Computed values

monoclinic Bi4Y2O9 in C2/m by r2SCAN meta-GGA => formation energy -2.14 eV/atom
monoclinic In3PAsSb in Pm, -1.2% uniaxial strain parallel to [100] by r2SCAN meta-GGA => volume 29.5 Å³/atom
triclinic RbCsSb2O5 in P1, lattice parameters set to CsRbBi2O5 values by r2SCAN meta-GGA => electron effective mass 1.63 m_e
monoclinic Bi2Te3O10 in C2/c, (001) in-plane biaxial strain of -2.25% by MACE-MPA-0 (machine-learned potential) (remark: doubtful: it relaxed to a cell whose proportions differ from the given one's by over 8%) => energy relative to the unstrained cell 3.179 meV/atom, mean in-plane stress, positive in tension -1.357 GPa
monoclinic Pt3Hf2SSe9 in Cm by HSE06+D3 => volume 22.7 Å³/atom
rhombohedral CrNb3Zr2 in R-3m by PET-OMat-S (machine-learned potential) => bulk modulus 143 GPa
monoclinic C16H8Br8GaS4Se8 in C2/c, +0.5% uniaxial strain parallel to [001] by r2SCAN+D3(BJ)-ATM => calculated band gap 0.00 eV
trigonal Cu4Cd2S5Se in P3m1 by HSE06 hybrid DFT => calculated band gap 0.00 eV
tetragonal Al3Fe4Mn in P4/mmm, -2% uniaxial strain parallel to [001] by HSE06 hybrid DFT => magnetic moment 1.87 μB/atom
orthorhombic Ti2F3Br3 in Amm2 by r2SCAN+D3(BJ) (remark: doubtful) => electron effective mass 4.03 m_e
monoclinic C2H8MgN2O4S2 in P21/c, under 8 GPa pressure by r2SCAN+D3(BJ) => volume 9.0 Å³/atom
HfMoSe3Te in Pm by HSE06 hybrid DFT => magnetic moment 0.35 μB/atom
triclinic C20H16 in P-1, under 3 GPa pressure by TPSS => electron effective mass 3.61 m_e
rhombohedral Mn3Na2Cl8 in R-3m, 120° magnetically ordered state by optB86b-vdW+U => magnetic moment 0.00 μB/atom
cubic Cu4CoNb in F-43m by HSEsol (remark: doubtful: the average over energy may be far from the value at the Fermi level itself, and can even change the other way) => density of states within about 0.2 eV of the Fermi level 0.164 states/eV per atom
Pb2CaB2Se6 in C2/m by GLLB-SC => electron effective mass 0.35 m_e
tetragonal NiFe2W in P4/mmm, (001) in-plane biaxial strain of +1.6% by DFT (PBEsol) => volume 11.6 Å³/atom
monoclinic Cu4Y4Se3STe4 in Pm by SG4 (remark: doubtful) => electron effective mass 0.66 m_e
AgBC4N4 in P-43m by r2SCAN meta-GGA => electron effective mass 2.56 m_e
monoclinic Ge2SeTe in Cm, (001) in-plane biaxial strain of +3% by DFT-LDA => energy relative to the unstrained cell 10.06 meV/atom, mean in-plane stress, positive in tension 2.235 GPa
GeSb3 in R-3m, on the lattice of SnSb3 by HSE06 hybrid DFT => density of states within about 0.2 eV of the Fermi level 0.328 states/eV per atom
orthorhombic Pb2GeBeTe4 in Cmmm by DFT (PBEsol) => volume 29.1 Å³/atom
tetragonal AlMg2SrGe in I4mm by PET-MAD-S 1.6 (machine-learned potential) (remark: without LO-TO splitting) => highest zone-center phonon 325 cm-1
rhombohedral Al3CuRh4 in R-3m by PET-MAD-S 1.6 (machine-learned potential) => formation energy -0.91 eV/atom
tetragonal Ni5AuPt4 in P4/mmm by DFT-LDA => density of states within about 0.2 eV of the Fermi level 1.635 states/eV per atom, spin polarisation near the Fermi level -27.84 %, largest spin moment on one atom 0.531 μB
triclinic C8H12Cl4N4O2V2 in P-1 by LDA+U => magnetic moment 0.06 μB/atom
orthorhombic V2CaO5 in Pmmn by r2SCAN meta-GGA (remark: not the ground state) => volume 12.5 Å³/atom
rhombohedral GaAlAu2O4 in R-3m, lattice parameters set to Ag2AlGaO4 values by HSE06 hybrid DFT => calculated band gap 1.29 eV
trigonal Nb2SrBa3O9 in P-3m1, +1.2% uniaxial strain parallel to [11-20] by MACE-MPA-0 (machine-learned potential) => energy relative to the unstrained cell 0.956 meV/atom, uniaxial stress, positive in tension 1.548 GPa
cubic GaCu3 in Fm-3m by r2SCAN meta-GGA => density 8.892 g/cm³, mean distance to the nearest neighbour 2.509 Å, lattice constant a 5.794 Å, mean distance from the Ga site to its 8 nearest neighbours 2.509 Å
orthorhombic Zr2I5Br in Amm2, lattice parameters set to Zr2I5Cl values by r2SCAN+D3(BJ) => mean distance to the nearest neighbour 2.832 Å, mean distance from the Br site to its 2 nearest neighbours 2.693 Å
monoclinic Bi4SrBaO12 in C2/m by r2SCAN meta-GGA => volume 16.8 Å³/atom